First-principles data

β-Si3N4(0001) with 6.0 NH2 and 6.0 NH per nm², band of the symmetric N-H stretch of weakly hydrogen-bonded NH2 bonded to Si (one mode per cell) at the reacting site after the step N-H* + Ru(EtCp)(dmpd) → N-Ru(EtCp)* + Hdmpd (dmpd = 2,4-dimethylpentadienyl), 1.5 nm² cell | rev-vdW-DF2 (remark: not checked against measurements; the product may have lower forms) | infrared intensity (per cell, field normal to the surface) 21 km/mol
α-cristobalite SiO2(101) surface with 4.9 single silanol groups per nm², band of the O-H stretch of hydrogen-bonded OH bonded to Si (the lower in wavenumber of 2 such; 2 modes per cell) at the reacting site after the step Ge-O-H* + HfCl4 → Ge-O-HfCl3* + HCl (earlier: GeCl4 binds at O-H and loses Cl as HCl, then H2O replaces the grafted group's Cl with OH, releasing HCl (three times)), slab model with a cell area of 1.6 nm² | DFT (PBEsol) (remark: not checked against measurements; the product may have lower forms) | infrared intensity (per cell, field normal to the surface) 300 km/mol
bare Rh(111), band of the Zn-C stretch of CH2 bonded to C and Zn (one mode per cell) at the reacting site after the step ZnEt2 → ZnEt* + Et*, 1.0 nm² cell | rev-vdW-DF2 (remark: not checked against measurements; the product may have lower forms) | infrared intensity (per cell, field normal to the surface) 2.1 km/mol
monoclinic HfO2(001) surface after amination, with 3.8 bridging NH2 per nm² and 3.8 bridging OH per nm², band of the antisymmetric N-H stretch of NH2 bonded to two Hf (3 modes per cell) at the reacting site before the step N-H* + HfCl4 → N-HfCl3* + HCl, slab model with a cell area of 1.1 nm² | DFT (PBEsol) (remark: not checked against measurements; rough, from few k-points) | infrared intensity (per cell, summed over both in-plane directions) 12 km/mol
pristine Cu(100), band of the symmetric Si-C stretch of CH3 bonded to Si (one mode per cell) at the reacting site after the step SiMe3(NMe2) → SiMe3* + NMe2*, slab model with a cell area of 1.0 nm² | rev-vdW-DF2 (remark: not checked against measurements; the product may have lower forms) | infrared intensity (per cell, field normal to the surface) 5.7 km/mol
WO3(001) (monoclinic, clean surface), band of the antisymmetric Hf-Cl stretch of Cl bonded to Hf (one mode per cell) at the reacting site after the step HfCl4 → HfCl3* + Cl*, slab model with a cell area of 1.1 nm² | DFT (PBEsol) (remark: not checked against measurements; the product may have lower forms) | infrared intensity (per cell, field normal to the surface) 5.5 km/mol
(10-10) surface of AlN with one NH2 group bonded to each outermost aluminum and one hydrogen atom to each outermost nitrogen, band of the wag of NH2 bonded to Al (mixed with the bend of NH bonded to Al and Mo; the lower in wavenumber of 2 such; one mode per cell) at the reacting site after the step N-H* + MoO2Cl2 → N-MoO2Cl* + HCl, slab model with a cell area of 0.9 nm² | DFT (PBEsol) (remark: not checked against measurements; the product may have lower forms; less sure, as it couples to atoms that were held) | infrared intensity (per cell, field normal to the surface) 0.1 km/mol
otherwise clean Si(111)-2×2 with adatoms, band of the bend of GeH bonded to three Si (2 modes per cell) at the reacting site before the step Cl* + H* → HCl(g) (at an adatom and the nearest rest atom (Si-Cl and Ge-H)), slab model with a cell area of 1.5 nm² | r2SCAN+rVV10 (remark: not checked against measurements) | infrared intensity (per cell, field normal to the surface) 0.0 km/mol
bare Ru(0001), band of the rock of CH2 bonded to O and Ru (mixed with the twist of CH2 bonded to O and Ru; one mode per cell) at the reacting site after the step OMe* → H2C=O* + H* (earlier: OMe is adsorbed alone), 1.0 nm² cell | rev-vdW-DF2 (remark: not checked against measurements; the product may have lower forms) | infrared intensity (per cell, field normal to the surface) 0.0 km/mol
Ge(100)-(2×1) surface made up of H–Ge–Ge–SH dimers with all SH groups on one side of the row, band of the umbrella of CH3 bonded to Si (3 modes per cell) at the reacting site after the step S-H* + SiMe3(NMe2) → S-SiMe3* + HNMe2, slab model with a cell area of 1.3 nm² | DFT (PBEsol) (remark: not checked against measurements; the product may have lower forms) | infrared intensity (per cell, field normal to the surface) 14 km/mol
pristine Mo(110), band of the antisymmetric deformation of CH3 bonded to C (2 modes per cell) at the reacting site after the step Pt(MeCp)Me3 → Pt(MeCp)Me2* + Me*, slab model with a cell area of 1.1 nm² | rev-vdW-DF2 (remark: not checked against measurements; other bonds also changed, which the equation doesn't show; the product may have lower forms) | infrared intensity (per cell, field normal to the surface) 1.6 km/mol
amorphous Al2O3 surface with 7.2 OH groups per nm², band of the Al-O stretch of OH bonded to Al (mixed with the bend of OH bonded to Al; the 2nd highest in wavenumber of 3 such; one mode per cell), slab model with a cell area of 1.1 nm² | r2SCAN+rVV10 (remark: not checked against measurements; one small patch, and a learned potential made the glass) | infrared intensity (per cell, field normal to the surface) 6.6 km/mol
bare (10-10) facet of GaN, band of the antisymmetric N-C stretch of CH3 bonded to N (mixed with the rock of CH3 bonded to N; the higher in wavenumber of 2 such; 2 modes per cell) at the reacting site after the step Hf(NMe2)4 → Hf(NMe2)3* + NMe2*, slab model with a cell area of 1.0 nm² | r2SCAN+rVV10 (remark: not checked against measurements; the product may have lower forms) | infrared intensity (per cell, field normal to the surface) 0.6 km/mol
amorphous InGaZnO4 with 6.9 OH per nm², band of the O-C stretch of CH2 bonded to C and O (mixed with the C-C stretch of CH3 bonded to C; 2 modes per cell) at the reacting site after the step O-H* + Si(OEt)4 → O-Si(OEt)3* + EtOH, 1.2 nm² cell | r2SCAN+rVV10 (remark: not checked against measurements; one small patch, and a learned potential made the glass; the product may have lower forms) | infrared intensity (per cell, field normal to the surface) 83 km/mol
cubic (zinc-blende) ZnS(110) with H2S adsorbed two-thirds molecularly and one-third dissociatively as SH and H, at one molecule per surface Zn site, band of the wag of SH2 bonded to Zn (mixed with the rock of SH2 bonded to Zn; the lower in wavenumber of 2 such; one mode per cell) at the reacting site after the step S-H* + HfCl4 → S-HfCl3* + HCl, slab model with a cell area of 1.2 nm² | DFT (PBEsol) (remark: not checked against measurements; the product may have lower forms) | infrared intensity (per cell, field normal to the surface) 4.7 km/mol
hydrogen-terminated Si0.5Ge0.5(100) (2×1 reconstruction, one hydrogen atom at each end of every dimer), band of the Ge-H stretch of GeH bonded to three Si (one mode per cell) at the reacting site after the step Si-H* + Hf(NEtMe)4 → Si-Hf(NEtMe)3* + HNEtMe, slab model with a cell area of 1.2 nm² | DFT (PBEsol) (remark: not checked against measurements; one random arrangement of the alloy; the product may have lower forms; rough, from few k-points) | infrared intensity (per cell, summed over both in-plane directions) 39 km/mol